Task: estimate the PET-OMat-S (machine-learned potential) result for Pd2CdIn5 (space group Amm2).
Answer: Hill shear modulus 14.23 GPa, Young's modulus (Voigt–Reuss–Hill average) 39.42 GPa, highest zone-center phonon frequency of the computed cell 150.2 cm⁻¹, VRH Poisson's ratio 0.385, longitudinal wave speed c_L in a polycrystal 3.016 km/s and transverse elastic wave velocity in the polycrystal 1.303 km/s

Task: estimate the PET-MAD-S 1.6 (machine-learned potential) result for Hg6Zn3Cd3Se4Te8 (space group C2).
Answer: Hill shear modulus 15.43 GPa, Young's modulus (Voigt–Reuss–Hill average) 41.42 GPa, highest zone-center phonon frequency of the computed cell 189.7 cm⁻¹, formation energy referenced to the Pmm2 phases of Hg3Zn3Se2Te4 and Hg3Cd3Se2Te4 -1.711 meV per atom, VRH Poisson's ratio 0.342 and longitudinal wave speed c_L in a polycrystal 3.080 km/s

Q: What does EAM (force field) give for Pd4Ag2Au (space group C2)?
A: The Hill shear modulus is 39.91 GPa, the Young's modulus (Voigt–Reuss–Hill average) is 110.7 GPa, the highest zone-center phonon frequency of the computed cell is 198.8 cm⁻¹, the formation energy referenced to the Immm phases of Pd4Au3 and Pd4Ag3 is -3.985 meV per atom, the VRH Poisson's ratio is 0.387 and the longitudinal wave speed c_L in a polycrystal is 4.113 km/s.

Q: What does EAM (force field) give for Cu5Al4 (space group I4/mmm)?
A: The Hill shear modulus is 64.94 GPa, the Young's modulus (Voigt–Reuss–Hill average) is 172.6 GPa, the single-crystal elastic constant C11 is 300.4 GPa, the single-crystal elastic constant C12 is 71.87 GPa, the single-crystal elastic constant C13 is 145.1 GPa and the single-crystal elastic constant C33 is 196.2 GPa.

Q: What does PET-OMat-S (machine-learned potential) give for Ba4Ni7PtP12 (space group P-1)?
A: The Hill shear modulus is 34.95 GPa, the Young's modulus (Voigt–Reuss–Hill average) is 91.10 GPa, the highest zone-center phonon frequency of the computed cell is 435.3 cm⁻¹, the formation energy referenced to the P21/c phases of BaPt2P3 and BaNi2P3 is 0.045 meV per atom, the VRH Poisson's ratio is 0.303 and the longitudinal wave speed c_L in a polycrystal is 4.899 km/s.

Task: estimate the EAM (force field) result for Fe3Pt2Pd (space group P2/m).
Answer: Hill shear modulus 58.64 GPa, Young's modulus (Voigt–Reuss–Hill average) 160.4 GPa, VRH Poisson's ratio 0.367, longitudinal wave speed c_L in a polycrystal 4.436 km/s, transverse elastic wave velocity in the polycrystal 2.032 km/s and Debye temperature from elastic constants 290.4 K

Q: What does MACE-MPA-0 (machine-learned potential) give for Nb3V2W3 (space group Cmmm)?
A: The Hill shear modulus is 69.25 GPa, the Young's modulus (Voigt–Reuss–Hill average) is 189.1 GPa, the highest zone-center phonon frequency of the computed cell is 248.6 cm⁻¹, the formation energy referenced to the Cmmm phases of V5W3 and Nb5W3 is 14.71 meV per atom, the VRH Poisson's ratio is 0.365 and the longitudinal wave speed c_L in a polycrystal is 5.245 km/s.

Task: estimate the MACE-MPA-0 (machine-learned potential) result for La4Pd3PtP2As2O4 (space group Fmm2).
Answer: Hill shear modulus 33.80 GPa, Young's modulus (Voigt–Reuss–Hill average) 89.68 GPa, highest zone-center phonon frequency of the computed cell 494.9 cm⁻¹, formation energy referenced to the P4mm phases of La2Pd2PAsO2 and La2Pt2PAsO2 -5.888 meV per atom, VRH Poisson's ratio 0.327 and longitudinal wave speed c_L in a polycrystal 4.115 km/s

Task: estimate the PET-OMAD-S (machine-learned potential) result for Mg2La8Ag4ZnCu (space group P2/m).
Answer: Hill shear modulus 8.08 GPa, Young's modulus (Voigt–Reuss–Hill average) 22.98 GPa, highest zone-center phonon frequency of the computed cell 198.5 cm⁻¹, VRH Poisson's ratio 0.422, longitudinal wave speed c_L in a polycrystal 2.997 km/s and transverse elastic wave velocity in the polycrystal 1.099 km/s

Task: estimate the SevenNet-0 (machine-learned potential) result for ordered Rb0.75K0.25CO (space group Amm2).
Answer: Hill shear modulus 11.54 GPa, Young's modulus (Voigt–Reuss–Hill average) 28.86 GPa, highest zone-center phonon frequency of the computed cell 2306 cm⁻¹, VRH Poisson's ratio 0.250, longitudinal wave speed c_L in a polycrystal 3.696 km/s and transverse elastic wave velocity in the polycrystal 2.134 km/s

Q: What does PET-OMAD-S (machine-learned potential) give for ordered LaP0.8Sb0.2 (space group C2/m)?
A: The Hill shear modulus is 25.47 GPa, the Young's modulus (Voigt–Reuss–Hill average) is 67.64 GPa, the VRH Poisson's ratio is 0.328, the longitudinal wave speed c_L in a polycrystal is 4.243 km/s, the transverse elastic wave velocity in the polycrystal is 2.148 km/s and the Debye temperature from elastic constants is 235.3 K.

Task: estimate the SevenNet-0 (machine-learned potential) result for Ti2Pt3Zn2 (space group R-3m).
Answer: Hill shear modulus 16.52 GPa, Young's modulus (Voigt–Reuss–Hill average) 47.42 GPa, single-crystal elastic constant C11 172.9 GPa, single-crystal elastic constant C12 140.6 GPa, single-crystal elastic constant C13 75.87 GPa and single-crystal elastic constant C33 176.8 GPa

Task: estimate the PET-OMat-S (machine-learned potential) result for MgV2Se4 (space group C2/m).
Answer: Hill shear modulus 35.32 GPa, Young's modulus (Voigt–Reuss–Hill average) 86.40 GPa, VRH Poisson's ratio 0.223, longitudinal wave speed c_L in a polycrystal 4.297 km/s, transverse elastic wave velocity in the polycrystal 2.566 km/s and Debye temperature from elastic constants 313.9 K

Task: estimate the SevenNet-l3i5 (machine-learned potential) result for ZrV6MnFe (space group Cm).
Answer: Hill shear modulus 27.28 GPa, Young's modulus (Voigt–Reuss–Hill average) 77.40 GPa, highest zone-center phonon frequency of the computed cell 290.4 cm⁻¹, formation energy referenced to the C2/m phases of ZrV6Mn2 and ZrV6Fe2 -18.54 meV per atom, VRH Poisson's ratio 0.419 and longitudinal wave speed c_L in a polycrystal 5.363 km/s

Task: estimate the PET-OMAD-S (machine-learned potential) result for Ca4GeTe4S (space group I4).
Answer: Hill shear modulus 24.64 GPa, Young's modulus (Voigt–Reuss–Hill average) 61.49 GPa, single-crystal elastic constant C11 93.85 GPa, single-crystal elastic constant C12 20.38 GPa, single-crystal elastic constant C13 12.72 GPa and single-crystal elastic constant C33 87.13 GPa

Task: estimate the SevenNet-0 (machine-learned potential) result for Ni4ZnAl3 (space group P4/mmm).
Answer: Hill shear modulus 31.38 GPa, Young's modulus (Voigt–Reuss–Hill average) 88.24 GPa, single-crystal elastic constant C11 177.9 GPa, single-crystal elastic constant C12 153.7 GPa, single-crystal elastic constant C13 149.4 GPa and single-crystal elastic constant C33 159.4 GPa

Task: estimate the PBEsol result for Na2CuCl3 (space group I4/mmm).
Answer: Hill shear modulus 15.19 GPa, Young's modulus (Voigt–Reuss–Hill average) 39.49 GPa, VRH Poisson's ratio 0.300, longitudinal wave speed c_L in a polycrystal 4.172 km/s, transverse elastic wave velocity in the polycrystal 2.229 km/s and Debye temperature from elastic constants 275.2 K

Q: What does HSE06 give for silver aluminum ditelluride (space group P-4m2)?
A: The Hill shear modulus is 17.34 GPa, the Young's modulus (Voigt–Reuss–Hill average) is 46.21 GPa, the single-crystal elastic constant C11 is 76.75 GPa, the single-crystal elastic constant C12 is 23.27 GPa, the single-crystal elastic constant C13 is 37.62 GPa and the single-crystal elastic constant C33 is 63.57 GPa.

Task: estimate the PET-OMat-S (machine-learned potential) result for In8NAs7 (space group R3).
Answer: Hill shear modulus 24.08 GPa, Young's modulus (Voigt–Reuss–Hill average) 62.23 GPa, single-crystal elastic constant C11 86.01 GPa, single-crystal elastic constant C12 37.65 GPa, single-crystal elastic constant C13 32.17 GPa and single-crystal elastic constant C33 75.17 GPa

Task: estimate the MACE-MPA-0 (machine-learned potential) result for BeCdSn2As4 (space group I-42m).
Answer: Hill shear modulus 22.03 GPa, Young's modulus (Voigt–Reuss–Hill average) 58.66 GPa, single-crystal elastic constant C11 80.19 GPa, single-crystal elastic constant C12 48.99 GPa, single-crystal elastic constant C13 48.23 GPa and single-crystal elastic constant C33 71.41 GPa

Task: estimate the vdW-DF3-opt1 result for WS2O (space group Cmme).
Answer: Hill shear modulus 27.60 GPa, Young's modulus (Voigt–Reuss–Hill average) 68.86 GPa, VRH Poisson's ratio 0.247, longitudinal wave speed c_L in a polycrystal 4.120 km/s, transverse elastic wave velocity in the polycrystal 2.387 km/s and Debye temperature from elastic constants 278.9 K

Q: What does PET-MAD-S 1.6 (machine-learned potential) give for La3Au2Ag3 (space group P-62m)?
A: The Hill shear modulus is 20.50 GPa, the Young's modulus (Voigt–Reuss–Hill average) is 55.24 GPa, the single-crystal elastic constant C11 is 84.27 GPa, the single-crystal elastic constant C12 is 41.85 GPa, the single-crystal elastic constant C13 is 51.92 GPa and the single-crystal elastic constant C33 is 84.71 GPa.

Q: What does rVV10 give for Pb4AtI7 (space group Cm)?
A: The Hill shear modulus is 7.09 GPa, the Young's modulus (Voigt–Reuss–Hill average) is 18.64 GPa, the highest zone-center phonon frequency of the computed cell is 120.1 cm⁻¹, the formation energy referenced to the P63mc phases of PbAt2 and PbI2 is 0.306 meV per atom, the VRH Poisson's ratio is 0.314 and the harmonic mean of the directional hole effective masses is 0.605 m₀.

Q: What does PET-OMAD-S (machine-learned potential) give for TlIn3Cu2Cl4Br4 (space group Amm2)?
A: The Hill shear modulus is 10.85 GPa, the Young's modulus (Voigt–Reuss–Hill average) is 29.32 GPa, the highest zone-center phonon frequency of the computed cell is 278.7 cm⁻¹, the VRH Poisson's ratio is 0.352, the longitudinal wave speed c_L in a polycrystal is 2.970 km/s and the transverse elastic wave velocity in the polycrystal is 1.421 km/s.